According to DFT-PBEsol, Br substituting for B in AlB2-type VB2 (P6/mmm) (1 in 16) (remark: doubtful: the cell isn't fully relaxed) has a density of states within about 0.4 eV of the Fermi level of 0.490 states/eV per atom.

According to optB86b-vdW, Ge on the C site (next to 6 V) in NbVC (#156) (1 out of 12) has a density of states within about 0.4 eV of the Fermi level of 0.683 states/eV per atom.

At the MVS level, a neutral P-on-S antisite in Y8As3PS3 (#166) (cell size N_atoms = 30) shows a density of states within about 0.4 eV of the Fermi level of 0.335 states/eV per atom.

According to DFT-r2SCAN, a neutral Al-on-Hf antisite in HfIr4Al3 (#123) (cell size N_atoms = 32) has a density of states within about 0.4 eV of the Fermi level of 0.255 states/eV per atom.

At the DFT-r2SCAN level, BaCu2Si (C2/m) shows a density of states within about 0.4 eV of the Fermi level of 0.392 states/eV per atom.

According to DFT-HSE06, Pb on the Si site in dihafnium silicide (Hf2Si) (#140) (1 out of 8) has a density of states within about 0.4 eV of the Fermi level of 0.304 states/eV per atom.

According to TASK, a neutral Mg vacancy in MgSc3Au2 (Pmc21) (24-atom cell) has a density of states within about 0.4 eV of the Fermi level of 0.650 states/eV per atom.

At the DFT-PBEsol level, a neutral Te-on-Ca antisite (site 1 of 2) in Ca2AgTeO6 (#1) (cell size N_atoms = 30) shows a density of states within about 0.4 eV of the Fermi level of 0.247 states/eV per atom.